First-principles data

Q: What does ωB97M-V without VV10//ωB97X-D3(BJ) give for gaseous SbO2 (name: antimony dioxide)?
A: The permanent dipole moment (PDM) is 4.01 D.

Q: What does collision-limit rate theory on PW6B95-D3(BJ)//ωB97X-D3(BJ) give for the gas-phase ligand-exchange reaction TiBr4 + Al(CH3)2Cl → TiBr3Cl + Al(CH3)2Br (remark: not checked against measurements; no saddle was found, and the real rate may be far lower)?
A: The upper bound on log10(k∞/cm³ molecule⁻¹ s⁻¹) at 100 °C is -9.8, the upper bound on log10(k∞/cm³ molecule⁻¹ s⁻¹) at 200 °C is -9.7, the upper bound on log10(k∞/cm³ molecule⁻¹ s⁻¹) at 300 °C is -9.6 and the upper bound on log10(k∞/cm³ molecule⁻¹ s⁻¹) at 400 °C is -9.6.

Q: What does LAK on r2SCAN geometries give for Si3Ge (P-4m2) with Al on 2.08% of the Si sites (7.5×10²⁰ cm⁻³) (ordered alloy, periodic array of neutral dopants, site beside 2 Si and 2 Ge, at the undoped r2SCAN lattice, site symmetry mm2, no spin-orbit coupling) (remark: the same calculation in HSE06 missed its lab check; another form is close in energy, and other methods may prefer it)?
A: The hole conductivity effective mass is 0.368 m₀ and the bare plasma energy is 1.68 eV.

Task: estimate the a collision-limit estimate on PBE0-D3(BJ) result for the gas-phase reaction [Cu(NMe2)]2 → 2 Cu(NMe2) (remark: not checked against measurements).
Answer: upper limit of log10 k∞ (k∞ in s⁻¹) at 200 °C -6.6, upper limit of log10 k∞ (k∞ in s⁻¹) at 300 °C -2.0 and upper limit of log10 k∞ (k∞ in s⁻¹) at 400 °C 1.2